At the HISS level, the O-site F dopant in a-InGaZnO4 (3 K/ps quench) (at an O site originally bonded to Ga at 1.88 Å, Zn at 2.02 Å, Zn at 2.10 Å, In at 2.29 Å) (remark: a learned potential made the glass; not checked against measurements; one site in one model; the ion has left its site, so it's more like an interstitial near a neutral vacancy) shows a (−/+) defect level below the bottom of the conduction band of -0.40 eV.
At the ωB97M-V/SMD//B3LYP-D4 with no outer waters level, aqueous [Ru(NO3)(OH)(H2O)4] (octahedral, singlet, ligand bound by 1 O; ligand, in any protonation state: nitrate) shows an intrinsic atomic orbital partial charge on ruthenium of 0.90 e, a net charge on the NO3 ligand from IAO population analysis of -0.79 e, a mean IAO partial charge on the H₂O ligands of 0.15 e, a hydroxide ligand IAO charge of -0.69 e and a maximum hydrogen IAO charge of 0.432 e.